DFT-PBE predicts that the (110) surface of NbN (space group I41md) (7.2 Å film) has a surface energy per unit area of 2.72 J/m^2. DFT-PBE gives a (110)-oriented surface of intermetallic MoNi (space group P4/mmm) (thickness t = 5.5 Å) (remark: doubtful: it includes the strain energy of another functional's geometry) a surface energy per unit area of 2.64 J/m^2. Tersoff (force field) predicts that a (100)-oriented surface of CSi2 (space group Imm2) (thickness t = 8.0 Å) has a surface energy per unit area of 1.63 J/m^2. PET-OMat-S (machine-learned potential) gives a (100)-oriented surface of yttrium titanium silicide (YTiSi) (space group P4/nmm) (thickness t = 10.1 Å) a surface energy per unit area of 1.51 J/m^2. DFT (r2SCAN) gives a (100)-oriented surface of yttrium scandium nitride (YScN2) (space group P4/nmm) (thickness t = 6.7 Å) a surface energy per unit area of 2.28 J/m^2. WC predicts that the (100) surface of WGeSi (space group I4mm) (9.9 Å film) (remark: doubtful: it includes the strain energy of another functional's geometry) has a surface energy per unit area of 2.54 J/m^2. DFT-PBEsol predicts that a (100)-oriented surface of AlCu2N2I (space group I-4m2) (thickness t = 7.6 Å) (remark: doubtful: it includes the strain energy of another functional's geometry) has a surface energy per unit area of 0.42 J/m^2. EAM (force field) predicts that a (100)-oriented surface of intermetallic Co2Al3 (space group C2/m) (thickness t = 7.4 Å) (remark: doubtful: the cells may differ in a second way, such as a distortion that only some of them made, so their differences needn't come from the stated change) has a surface energy per unit area of 1.26 J/m^2. EAM (force field) predicts that a (100)-oriented surface of intermetallic Ti2Mo5 (space group C2/m) (thickness t = 9.8 Å) has a surface energy per unit area of 1.94 J/m^2. MACE-MPA-0 (machine-learned potential) predicts that a (010)-oriented surface of intermetallic TaW (space group Cmmm) (thickness t = 6.9 Å) has a surface energy per unit area of 2.83 J/m^2. PET-OMAD-S+D3(BJ) (machine-learned potential) gives a (110)-oriented surface of rutile (titanium(IV) oxide) (thickness t = 13.1 Å) a surface energy per unit area of 0.96 J/m^2. Experiment gives TiO2 (rutile, P42/mnm) a mean surface energy of 2.2 J/m² (anhydrous surface). DFT-PBE predicts that a (10-10)-oriented surface of wurtzite indium monoantimonide (thickness t = 8.1 Å) has a surface energy per unit area of 0.30 J/m^2. r²SCAN+rVV10 predicts that a (010)-oriented surface of monoclinic dicopper tin trisulfide (thickness t = 5.7 Å) (remark: doubtful: it includes the strain energy of another functional's geometry) has a surface energy per unit area of 0.64 J/m^2. DFT-PBEsol predicts that the (100) surface of NiSi (space group Pmmn) (13.3 Å film) has a surface energy per unit area of 1.77 J/m^2. PET-OMat-S (machine-learned potential) gives the (010) surface of HfZrWN3 (space group Imm2) (4.5 Å film) a surface energy per unit area of 0.93 J/m^2. DFT-PBEsol gives a (111)-oriented surface of gold (Au) (space group Fm-3m) (thickness t = 4.7 Å) a surface energy per unit area of 1.00 J/m^2. Experiment gives Au (Fm-3m) a mean surface energy of 1.37 J/m². DFT-PBE gives the (100) surface of BaClBr (space group P4/nmm) (9.9 Å film) a surface energy per unit area of 0.13 J/m^2. revPBE gives a (11-20)-oriented surface of lead sulphide (PbS) (space group P63mc) (thickness t = 8.2 Å) a surface energy per unit area of 0.27 J/m^2. DFT-PBEsol predicts that the (100) surface of NiCuAl2 (space group Imm2) (8.2 Å film) has a surface energy per unit area of 1.62 J/m^2. SevenNet-0 (machine-learned potential) predicts that a (110)-oriented surface of intermetallic FeNi3ZnAl3 (space group P4mm) (thickness t = 10.3 Å) has a surface energy per unit area of 1.41 J/m^2. DFT-PBEsol predicts that a (100)-oriented surface of ordered Hf0.5Zr0.5Si (space group Pmn21) (thickness t = 5.6 Å) has a surface energy per unit area of 2.05 J/m^2. DFT-PBE gives a (100)-oriented surface of ordered Ga0.5Al0.5N (space group Pmn21) (thickness t = 9.5 Å) a surface energy per unit area of 1.90 J/m^2. DFT-PBE predicts that a (110)-oriented surface of NbZrCN (space group P4/mmm) (thickness t = 4.6 Å) has a surface energy per unit area of 1.28 J/m^2. PBEsol+D3(BJ) predicts that a (010)-oriented surface of SnGe2N4 (space group P21/m) (thickness t = 8.0 Å) (remark: doubtful: it includes the strain energy of another functional's geometry) has a surface energy per unit area of 2.14 J/m^2.